r2SCAN+rVV10//rev-vdW-DF2 predicts that Al(C₂H₅)₂Cl on the mixed aluminum/iridium-terminated IrAl (110) surface (remark: the same calculation in rev-vdW-DF2 missed its lab check on binding energies) has a harmonic free energy of adsorption at 10 Pa (200 °C) of -0.92 eV, a harmonic free energy of adsorption at 10 Pa (300 °C) of -0.62 eV and a harmonic free energy of adsorption at 10 Pa (400 °C) of -0.32 eV.
optB88-vdW//rev-vdW-DF2 gives cyclic C(C(CH₂)(CH₃))CHCHC(CH₃)CHCH adsorbed on Ru(10-15) (remark: the same calculation in rev-vdW-DF2 missed its lab check on binding energies) a harmonic free energy of adsorption at 10 Pa (200 °C) of -2.32 eV, a harmonic free energy of adsorption at 10 Pa (300 °C) of -2.00 eV and a harmonic free energy of adsorption at 10 Pa (400 °C) of -1.68 eV.
rev-vdW-DF2 predicts that SiI₂(ads) on hex. MoSi₂(10-11) (Si-term.) (remark: this method missed its lab check on binding energies; the surface itself rearranges) has a harmonic free energy of adsorption at 10 Pa (200 °C) of -1.31 eV, a harmonic free energy of adsorption at 10 Pa (300 °C) of -1.03 eV and a harmonic free energy of adsorption at 10 Pa (400 °C) of -0.76 eV.
rev-vdW-DF2 gives SiI₃OC(CH₃)(CHC(CH₃)(O))* on Si-terminated NiSi₂(111) (remark: this method missed its lab check on binding energies; a lower, chelated state may have been missed) a harmonic free energy of adsorption at 10 Pa (200 °C) of -0.36 eV, a harmonic free energy of adsorption at 10 Pa (300 °C) of -0.03 eV and a harmonic free energy of adsorption at 10 Pa (400 °C) of 0.29 eV.
rev-vdW-DF2 predicts that SiI2 adsorbed on Ru/Si-terminated CsCl-type RuSi(110) (remark: this method missed its lab check on binding energies; some starts fell apart, so it may be short-lived) has a harmonic free energy of adsorption at 10 Pa (200 °C) of -1.39 eV, a harmonic free energy of adsorption at 10 Pa (300 °C) of -1.13 eV and a harmonic free energy of adsorption at 10 Pa (400 °C) of -0.87 eV.
r2SCAN+rVV10//rev-vdW-DF2 predicts that MoOCl2 adsorbed on Mo/N-terminated β-Mo2N(001) (remark: the same calculation in rev-vdW-DF2 missed its lab check on binding energies; some starts fell apart, so it may be short-lived) has a harmonic free energy of adsorption at 10 Pa (200 °C) of -3.68 eV, a harmonic free energy of adsorption at 10 Pa (300 °C) of -3.38 eV and a harmonic free energy of adsorption at 10 Pa (400 °C) of -3.08 eV.
optB88-vdW//rev-vdW-DF2 predicts that SiH₃OC(CF₃)(CHC(CF₃)(O)) on the (211) surface of rhodium (remark: the same calculation in rev-vdW-DF2 missed its lab check on binding energies; some starts fell apart, so it may be short-lived) has a harmonic free energy of adsorption at 10 Pa (200 °C) of -1.05 eV, a harmonic free energy of adsorption at 10 Pa (300 °C) of -0.74 eV and a harmonic free energy of adsorption at 10 Pa (400 °C) of -0.43 eV.
r2SCAN+rVV10//rev-vdW-DF2 gives SiH3Br adsorbed on Si-terminated ZrSi2(021) (axes c < a < b) (remark: the same calculation in rev-vdW-DF2 missed its lab check on binding energies) a harmonic free energy of adsorption at 10 Pa (200 °C) of 0.66 eV, a harmonic free energy of adsorption at 10 Pa (300 °C) of 0.90 eV and a harmonic free energy of adsorption at 10 Pa (400 °C) of 1.13 eV.